Simulation summary

[r2SCAN] Ti₄ZnBi₂ [I4/mcm]: largest atomic moment = 0.93 μB, magnetisation = 0.41 T, size of the spin polarisation at Fermi level = 25 %, lead of parallel spins over the best other order = 13 meV per magnetic atom
[r2SCAN] CoRu₇ [P6̄m2]: formation energy = 0.08 eV per atom
[AFQMC on cohesion (against r2SCAN+rVV10)] CaCuSF [P4/nmm]: correction by AFQMC to the cohesive energy = -0.33 eV per atom
[r2SCAN] Mg2Pd5 [C2/m]: net magnetic moment = 0.00 μB per atom
[r2SCAN] Y₂SiTe [I4₁/amd]: shear modulus = 42 GPa, Young's modulus = 104 GPa
[rev-vdW-DF2] HfSb [Cmcm]: net magnetic moment = 0.00 μB per atom
[r2SCAN with spin-orbit coupling] Zn₃Te₂S [Cc]: overall share of the valence edge's spins on one axis in r2SCAN = 93 %, spin splitting at the conduction edge in r2SCAN = 0.000 meV, linear coefficient of the conduction edge's spin splitting in r2SCAN = 0.03 eV Å, share of Rashba's pattern in the conduction edge's spins in r2SCAN = 0.00 %, valley splitting of the valence edge in r2SCAN = 0.000 meV
[r2SCAN] Mn₂Fe₅Al [I4/mmm], (100) slab: work function = 4.10 eV
[r2SCAN+U] Ba3VO6 [Cmc21]: density = 4.69 g/cm³, energy above competing phases = 99 meV/atom
[r2SCAN+rVV10] TlGeS2 [Pnma]: bulk modulus = 24 GPa
[r2SCAN] TaGaAl₂ [I4/mmm], (110) slab: work function = 3.96 eV
[r2SCAN] Mn₄Fe₂Ga₃ [P3̄m1], (011̄2) slab: surface energy = 1.49 J/m²